PW91 predicts that cubic MgAl2N2F2 (F-43m, No. 216) has a theoretical lowest direct bandgap of 1.037 eV.